Computed values

O vacancy near the interface of SiO₂ on polar Al₀.₂₅Ga₀.₇₅N surfaces, 5.9 Å into the amorphous SiO2 from interface 1, the metal face, (0001), of Al0.25Ga0.75N against SiO2, total charge 0, reaction: among the atoms of Si-Si + a free H atom, a step that forms Si-H / HSE (remark: one path at one site in one model; not checked against measurements) / energy of the final state relative to the neutral site alone and a free H atom -3.10 eV